Computed values

- AlInN2 in P3m1, +4.5% biaxial strain in the (0001) plane: PBEsol lattice parameter along the a axis 3.464 Å, lattice parameter c 10.49 Å, ρ_calc 5.170 g cm⁻³, mean nearest-neighbour (NN) spacing 1.994 Å, shortest In nearest-neighbour distance 2.122 Å, maximum first-shell bond length around indium 2.209 Å
- Zn2NCl in P3m1, -1% biaxial strain in the (0001) plane: PBE+D3(BJ) lattice parameter along the a axis 3.409 Å, lattice parameter c 6.495 Å, ρ_calc 4.577 g cm⁻³, mean nearest-neighbour (NN) spacing 2.048 Å, shortest N nearest-neighbour distance 1.883 Å, maximum first-shell bond length around nitrogen 1.988 Å
- MgFe3O2F6 in P21/c: PBE+U lattice parameter along the a axis 5.682 Å, cell parameter along the b axis 4.811 Å, lattice parameter c 10.44 Å, β (conventional cell) 96.30 degrees
- TaSiCSn in P3m1, at 15 GPa: PBEsol lattice parameter along the a axis 3.029 Å, lattice parameter c 22.64 Å, ρ_calc 9.406 g cm⁻³, mean nearest-neighbour (NN) spacing 2.127 Å, shortest Si nearest-neighbour distance 1.750 Å, maximum first-shell bond length around silicon 1.865 Å